| crystal | space group | theory | surface energy [J/m²] |
|---|---|---|---|
| (010) Sr2Zr5N8 surface | Cm | DFT (r2SCAN) | 1.95 |